When CaSn2As2 (space group R-3m) is calculated with r²SCAN+rVV10, the modulus of rigidity (G) is 36 GPa and the Young's modulus E is 86 GPa. When MnFeRuSn (space group I-4m2) is calculated with r2SCAN, the modulus of rigidity (G) is 54 GPa and the Young's modulus E is 145 GPa. When Fe3Rh4Cd (space group Im-3m) is calculated with r2SCAN, the modulus of rigidity (G) is 92 GPa and the Young's modulus E is 239 GPa. When LaBN2 (space group P-1) is calculated with r²SCAN+rVV10, the modulus of rigidity (G) is 63 GPa and the Young's modulus E is 163 GPa. When Fe2W2O9 (space group C2/c) is calculated with r²SCAN+U, the modulus of rigidity (G) is 56 GPa and the Young's modulus E is 135 GPa. When YMo6Se8 (space group R-3) is calculated with r2SCAN, the modulus of rigidity (G) is 39 GPa and the Young's modulus E is 100 GPa. We ran PBEsol on Ni9Cu3Ge10Si2 (space group Pm) and found that its modulus of rigidity (G) is 50 GPa and its Young's modulus E is 135 GPa. When Zr2Cr3Bi (space group P21/m) is calculated with r2SCAN, the modulus of rigidity (G) is 58 GPa and the Young's modulus E is 143 GPa. When CoNi4Be5 (space group R-3m) is calculated with r2SCAN, the modulus of rigidity (G) is 138 GPa and the Young's modulus E is 337 GPa. When Fe2Ru3RhSn2 (space group Pn-3m) is calculated with r2SCAN, the modulus of rigidity (G) is 99 GPa and the Young's modulus E is 259 GPa. We ran r²SCAN+rVV10 on HgReCl6 (space group P-31c) and found that its modulus of rigidity (G) is 5 GPa and its Young's modulus E is 14 GPa. When AlTh2ON3 (space group I4mm) is calculated with r2SCAN, the modulus of rigidity (G) is 118 GPa and the Young's modulus E is 295 GPa. We ran r2SCAN on Y2MnAl3 (space group R-3m) and found that its modulus of rigidity (G) is 61 GPa and its Young's modulus E is 145 GPa. We ran r2SCAN on KAl2TaO6 (space group C2/m) and found that its modulus of rigidity (G) is 132 GPa and its Young's modulus E is 321 GPa. When WOs3 (space group P63/mmc) is calculated with r2SCAN, the modulus of rigidity (G) is 233 GPa and the Young's modulus E is 586 GPa. We ran r2SCAN on Sc16RuGa6Al9 (space group I4/mmm) and found that its modulus of rigidity (G) is 43 GPa and its Young's modulus E is 111 GPa.